Simulation summary

HSE06 predicts that a self-trapped hole center in the peroxide configuration (q = +2) in amorphous In-Ga-Zn oxide (3:2:1 cation ratio) (on atoms within a few Å of an O site at the top of the valence band, originally bonded to Zn at 1.89 Å, Zn at 1.95 Å, In at 2.00 Å, Fermi level at the conduction band minimum, against the perfect film) (remark: a learned potential made the glass; not checked against measurements, and a related check on crystals missed; one site in one model) has an E^f (q = +2) of 3.31 eV. r2SCAN+rVV10//rev-vdW-DF2 predicts that adsorbed SiN on Ru(0001) (remark: the same calculation in rev-vdW-DF2 missed its lab check) has a formation energy referenced to gas-phase NH<sub>3</sub>, SiH<sub>4</sub> and H<sub>2</sub> of -0.96 eV.